{"compound": "ordered Hg₀.₅Mg₀.₅S", "space_group": "P3m1", "method": "GGA-PBEsol", "density [g/cm³]": 4.998, "mean distance to the nearest neighbour [Å]": 2.479, "lattice constant a [Å]": 4.099, "lattice constant c [Å]": 6.599, "mean distance from the Mg site to its 4 nearest neighbours [Å]": 2.462}
{"compound": "Si₂HfMo₂N₅", "space_group": "R3m", "method": "GGA-PBEsol", "density [g/cm³]": 8.888, "mean distance to the nearest neighbour [Å]": 2.009, "lattice constant a [Å]": 2.803, "lattice constant c [Å]": 40.91, "mean distance from the Hf site to its 6 nearest neighbours [Å]": 2.320}
{"compound": "GaAl₂P₃", "space_group": "Imm2", "method": "GGA-PBE", "density [g/cm³]": 2.870, "mean distance to the nearest neighbour [Å]": 2.384, "lattice constant a [Å]": 3.896, "lattice constant b [Å]": 11.69, "lattice constant c [Å]": 5.505, "mean distance from the P site to its 4 nearest neighbours [Å]": 2.385}
{"compound": "MoVTe₄", "space_group": "P6̄m2", "method": "rev-vdW-DF2", "density [g/cm³]": 7.223, "mean distance to the nearest neighbour [Å]": 2.716, "lattice constant a [Å]": 3.559, "lattice constant c [Å]": 13.78, "mean distance from the Te site to its 3 nearest neighbours [Å]": 2.716}